| Crystal | Space group | System | Functional | Remark | Result |
|---|---|---|---|---|---|
| amorphous gallium zinc oxide with an atomic Ga:Zn ratio of 5:1 | - | O atom (bonded to 3 Ga; 2.89 Å from the defect) at interstitial H (charge +1; as a hydroxyl; nearest metals Ga at 2.4 Å, Ga at 2.4 Å, Ga at 2.8 Å, Zn at 2.9 Å and Ga at 3.0 Å) | HSE06 on r²SCAN geometries | such values missed their lab check; a learned potential made the glass | quadrupole coupling C_Q of ¹⁷O 6.31 MHz |
| pristine NiAl(110) | - | ordered monolayer of the alkyne C20H38 (R-C≡CH → RCC* + ½ H2, R = octadecyl), 4.33 molecules per square nanometre, with 1 in the computational cell | optB88-vdW on rev-vdW-DF2 geometries | not checked against measurements | reaction energy per molecule (from the uncoated surface and the gas, negative if favourable) -3.20 eV |
| gas-phase ligand exchange Ti(N(CH3)2)2Cl2 + Si2H6 → TiH(N(CH3)2)Cl2 + CH3N(CH3)SiH2SiH3 | - | - | ωB97X-D3(BJ) | - | Ti-H distance (new bond in the first product) 1.67 Å; Ti-H Mayer bond order (new bond in the first product) 0.95; Hirshfeld charge on the Ti in the first product 0.43 e; Si-N distance (new bond in the second product) 1.72 Å; Si-N Mayer bond order (new bond in the second product) 1.12; Hirshfeld charge on the Si at the reaction site in the second product 0.26 e |
| reaction MoO2(acac)2* → MoO2(CH3C(O)CHC(CH2)O)(acac)* + H* on Mo(321) precovered with 5.4 Si per nm² | - | 1.67 nm² cell, acac: acetylacetonate | rev-vdW-DF2 | this method missed its lab check on clean surfaces' barriers | activation barrier from the adsorbed reactant 0.66 eV; energy of the transition state relative to the gas-phase reactant -3.35 eV |
| vacant O site near the interface of orthorhombic-phase Hf0.5Zr0.5O2(100) on amorphous Al2O3 | - | 0.1 Å into the orthorhombic Hf0.5Zr0.5O2 from interface 2, at a site bonded to 1 Al + 1 Hf + 1 Zr | HSE06 | one site in one model; a metastable level; this method missed its lab check | transition level above valence band of amorphous Al2O3 (+1/0) 3.48 eV; transition level below conduction band of amorphous Al2O3 (+1/0) 1.95 eV |
| a shorted capacitor of polar (Pca21) Hf0.5Zr0.5O2 (001) between O-ended RuO2(100) electrodes | - | 8 cation planes thick, ordered alloy, rutile RuO2 strained to fit the film, abrupt single-domain model, polarization counted from cubic fluorite, with 1/2 O added for each outermost cation at its top interface, polarized away from the top interface | r²SCAN+rVV10 | not checked against measurements; the film became distorted at an interface | out-of-plane zero-field polarization of the structure in the film's middle (counted from cubic fluorite) 30.4 μC/cm²; out-of-plane strain in the film's middle (relative to the bulk at the same in-plane lattice) 0.6 %; mean out-of-plane polar cation-anion offset in the bulk 0.29 Å |
| reaction Ru(tmm)(CO)3(g) + 4 H2O(g) → Ru(s) + 7 CO(g) + 7 H2(g) | - | tmm: trimethylenemethane | optB88-vdW//rev-vdW-DF2 | this method missed its lab check, putting depositions too far uphill | electronic reaction energy 8.48 eV; reaction free energy with each gas at 1 bar (200 °C) 1.09 eV; reaction free energy with each gas at 1 bar (300 °C) -0.12 eV; reaction free energy with each gas at 1 bar (400 °C) -1.33 eV |
| amorphous SiO2 with 4.1 OH per nm² | - | C atom (in C12H28HfO4; bonded to H, O and 2 C; C-O 1.41 Å, C-C 1.52 Å; one of 3 alike) of reacted Hf(OiPr)4 (split into C9H21HfO3 (on O) and C3H7O (on Si)), coverage 0.34 per nm² | PBEsol ΔSCF on r²SCAN+rVV10 geometries | not checked against measurements; one small patch, and a learned potential made the glass; the surface is metastable, as it has a lower form; other products may be lower | core-level C 1s binding-energy shift (relative to C bonded to H, O and 2 C in gaseous Hf(OiPr)4) -0.11 eV |
| Si–Si bond rupture in aqueous medium with HF2⁻ as the etching species (silicon represented by the cluster Si(OH)3–SiF3) | - | with 3 extra explicit water molecules and 1 M etchant, via an associative route | LC-ωPBE-D3(BJ)/SMD//B3LYP-D4 | this method missed its lab check | Gibbs energy of the product complex relative to the separated reactants (25 °C) -97.8 kJ/mol |
| Si on Ga's site with added H near the interface of Si3N4 on the polar faces of GaN | - | depth 5.9 Å in the GaN, Ga-polar (0001) face against Si3N4, interface 1 | r2SCAN | one site in one model; the passivant doesn't stay bonded at the defect; not checked against measurements | binding energy (positive if bound) relative to a free H atom (charge +1 before and after) 0.11 eV; binding energy (positive if bound) relative to a free H atom (Fermi level at the VBM of GaN) 2.27 eV; binding energy (positive if bound) relative to a free H atom (Fermi level at mid-gap of GaN) 1.09 eV |
| β-Si3N4 (0001) with surface densities of 6.0 nm⁻² for OH and 6.0 nm⁻² for NH | - | surface O atom (bonded to Si, and to Zr of the adsorbate; accepting an H bond from N; level with the adsorbate-free surface's top heavy atom) beside intact adsorbed ZrCl4, surface concentration Γ = 0.67 nm⁻² | HSE06 ΔSCF on r²SCAN+rVV10 geometries | its lab check passed, but had no case like this; the surface is metastable, as it has a lower form; a bond of the surface opens | core-level O 1s binding energy (from the vacuum level of the adsorbate-free surface, calibrated to one measured line) 536.90 eV |
| initially bare Si(100), with buckled dimers (p(2×2)), after adding 13.5 Cl per nm² | - | one impact of a neutral 25 eV Ar atom, incident along the normal, on a line that passes 1.76 Å from Cl 2.7 Å below the top and 1.50 Å from Si 7.7 Å below the top, slab at 0 K | r²SCAN molecular dynamics | not checked against measurements; a longer run might end differently; one trajectory, not a mean | number of the slab's bonds left broken 0.00 |
| the reaction MoBr4* → MoBr3* + Br* on Si-terminated Mo3Si(110) precovered with 7.4 Cl per nm² | - | 1.35 nm² cell | harmonic transition-state theory on RPBE//rev-vdW-DF2 | the layer rearranges into a higher form than its reference, and a lower one may exist; may be too fast, as any rise to the separated fragments isn't counted; the reactant is unbound in this method, so this means little | log10 of the forward rate constant in s⁻¹ (200 °C) 10.1; log10 of the forward rate constant in s⁻¹ (300 °C) 10.5; log10 of the forward rate constant in s⁻¹ (400 °C) 10.7 |
| In-Ga-Zn oxide (amorphous, 1:1:2 metal atomic ratio) | - | O atom (bonded to 2 In, 1 Ga and 1 Zn; 3.88 Å from the defect) at an O vacancy with one H 2.2 Å away (charge -1; as H on metal; the missing O was bonded to 2 Ga and 1 Zn; the metals nearest to the vacant site are Ga at 1.6 Å, Zn at 1.7 Å, Ga at 2.7 Å, Zn at 3.1 Å and Zn at 3.2 Å) | r2SCAN | not checked against measurements; a learned potential made the glass; metals trap two of the electrons, and in HSE06 such forms are almost never as stable as charge +1; includes a lasting rearrangement of the glass; without the cell's charged background, about 0.2 eV higher per unit of positive charge; with the core hole its sign may differ | initial-state O 1s binding-energy shift (relative to its element's mean in the defect-free film) 0.09 eV; initial-state O 1s binding-energy shift (relative to the same atom without the defect) 0.11 eV |
| first transition state in the aqueous cleavage of the Si-Si bond of SiH3-SiH3 (a cluster model of silicon) by OH⁻ | - | 2 further explicit waters, etchant at 1 mol/L, associative path; at this point: Si-O forms | B3LYP-D4/C-PCM | - | Si-Si distance (bond to the leaving group) 2.336 Å; magnitude of the imaginary frequency 99 cm-1; Si-O distance (forming bond) 2.416 Å; angle between the forming bond and the bond to the leaving group 78 degrees |
| Si2N2O | Cmc21 | vacancy of N, charge +3 | r2SCAN | such values missed their lab check; metastable, as the same atoms form a lower defect; a lower, rearranged state exists | initial-state N 1s binding-energy shift from the perfect crystal (one atom 2.9 Å from the defect's centre, the 2nd highest in value of 4 sorts there) 2.16 eV; initial-state N 1s binding-energy shift from the perfect crystal (one atom 2.9 Å from the defect's centre, the highest in value of 4 sorts there) 2.47 eV; initial-state O 1s binding-energy shift from the perfect crystal (one atom 2.9 Å from the defect's centre) 2.25 eV; initial-state O 1s binding-energy shift from the perfect crystal (one atom 3.5 Å from the defect's centre) 1.34 eV; initial-state N 1s binding-energy shift from the perfect crystal (one atom 4.5 Å from the defect's centre) 2.96 eV; initial-state O 1s binding-energy shift from the perfect crystal (one atom 4.6 Å from the defect's centre) 3.15 eV |